Computed values

r²SCAN+rVV10 gives a F monomer on Cu(111) a distance to the nearest Cu atom (at its lowest site) of 2.05 Å, a height above the clean surface's outermost atom (at its lowest site) of 1.43 Å, a Bader charge (at its lowest site) of -0.72 e, a magnitude of its Hirshfeld spin moment (at its lowest site) of 0.00 μB and an energy in the hcp hollow less that in the fcc hollow of 0.037 eV.